HISS run on interstitial H near the interface of SiO2 on relaxed Si0.25Ge0.75(001), 8.6 Å deep in Si₀.₂₅Ge₀.₇₅ (interface 1), coordination 1 Ge + 1 Si in charge state +1, 1 Si in charge state -1 (remark: one site in one model; shallow levels aren't counted) finished: thermodynamically stable charge state for EF at the Si₀.₂₅Ge₀.₇₅ valence band maximum = 1 e, stable charge q at the Si₀.₂₅Ge₀.₇₅ conduction-band edge Fermi level position = -1 e